Calculated properties

## Cs2 Na2 Se4 Zr1 (C222)
GAM results
CBM effective mass: 0.51 m_e

## Rh4Ir (R-3m)
r²SCAN results
electronic density of states near the Fermi level (within about 0.2 eV): 1.184 states/eV per atom

## Pb5 Sr1 Te6 (C2/m), ε_biax = +3% in the (001) plane, all other strains zero
HSE06 results
CBM effective mass: 0.20 m_e

## Ba1 In1 Sr1 Zn6 (P-3m1), P-3m1 ordering, 100% unlike pairs
vdW-DF3-opt1 results
remark: doubtful: it includes the strain energy of another functional's geometry
heat of formation: -0.2 eV/atom

## BaZr4O9 (Pmmn)
GW (G₀W₀@PBE) results
calculated electronic band gap: 5.7 eV

## Ag1 La1 O1 Se1 (P4/nmm)
HSE06 results
calculated Eg^dir: 2.311 eV

## Ag1 Al1 In1 Sc1 (Pmmm), -0.75% uniaxial deformation along [010]
PBEsol results
electronic density of states near the Fermi level (within about 0.2 eV): 0.519 states/eV per atom
mean carrier speed at the Fermi energy: 6.140 10⁵ m/s
energy relative to the unstrained structure: 0.383 meV atom⁻¹
stress along the uniaxial loading direction (positive for tension): -0.783 GPa

## Pb1 S1 (P63mc), (0001)-plane biaxial strain: +2%
r2SCAN+rVV10 results
a: 4.058 Å
lattice parameter c: 16.66 Å
crystal density: 6.686 g/cc
average distance from each atom to its closest neighbor: 2.698 Å
shortest Pb–neighbor distance in the first coordination shell: 2.697 Å
d_max from Pb to its first coordination shell: 2.698 Å
expt.: unstrained Pb1 S1 (Fm-3m): density = 7.5 g/cm³ (300 K)

## CoAg8 (I4/mmm)
vdW-DF-cx results
calculated electronic band gap: 0.0 eV

## Cd1 Fe3 (Pm-3n)
r²SCAN results
heat of formation: 0.4 eV/atom

## Bi1 Cu2 Sc1 Se4 (Amm2)
mBEEF results
CBM effective mass: 0.37 m_e

## InGaP2 (P3m1), -4.5% biaxial strain in the (0001) plane
r²SCAN results
atomic volume: 21 Å³/atom

## Al1 Ba3 Ge1 Sn2 (Imm2), -4.5% uniaxial deformation along [100]
r²SCAN results
d_max from Al to its first coordination shell: 2.669 Å
average transverse strain: 1.003 %

## Se5 Ti1 (Cmcm), (010)-plane biaxial strain: +2.4%
r2SCAN+rVV10 results
R(589 nm): 44.19 %
n(589 nm): 2.546
n(193 nm): 1.105
extinction coefficient k at 193 nm: 1.364

## C1 Cd1 F1 O3 Rb1 (P-6m2)
LDA results
remark: doubtful
harmonic average of the effective mass of holes over crystal directions: 5.264 m_e

## Ga2Al4N3P3 (Cm), +1% biaxial strain in the (100) plane
PBEsol results
remark: doubtful: the gap is so narrow that the bands may be inverted
CBM effective mass: 0.28 m_e

## Cu1 Pt3 Rh1 (I4mm)
r²SCAN results
atomic volume: 15 Å³/atom

## Ir3 Mg4 Pd3 Ta2 (P4/mmm)
HSE12s results
bulk modulus B0: 134 GPa

## Cu1 Hf1 Ti2 (P4/mmm)
PET-OMat-S (machine-learned potential) results
bulk modulus B0: 111 GPa

## C8H14O4 (P1)
rVV10 results
remark: doubtful: the cell may not be fully relaxed
CBM effective mass: 6.53 m_e

## Co2 Mo1 Si3 Ti3 (Amm2)
MACE-MPA-0 (machine-learned potential) results
remark: without LO-TO splitting
maximum zone-center phonon frequency (no LO-TO splitting): 405 cm^-1

## Ag1 Li3 Lu4 Te8 (P-3m1)
LDA results
heat of formation: -1.1 eV/atom

## Ge3 Ni5 Pd1 (Amm2)
PBEsol results
electronic density of states near the Fermi level (within about 0.2 eV): 0.295 states/eV per atom

## C2 Cr1 N2 Nb3 (P3m1)
HSE12+SOC results
electronic density of states near the Fermi level (within about 0.2 eV): 0.191 states/eV per atom